DFT results

amorphous HfSiO4, one Kr atom, at one cell's lowest site, centred 2.77 Å from the nearest atom of the undisturbed glass, closest contact Kr to O 2.85 Å
functional: rev-vdW-DF2 on r²SCAN+rVV10 geometries
remark: not checked against measurements; a learned potential made the glass
solution energy E_sol (gas-phase reference, negative = bound): 0.31 eV

nickel monosilicide (NiSi) [No. 62], substitutional Sn impurity at the Ni site
functional: r2SCAN meta-GGA
remark: not checked against measurements
E_sol(Sn), μ_Sn = E_bulk(Sn), μ_Ni = E_bulk(Ni): 4.48 eV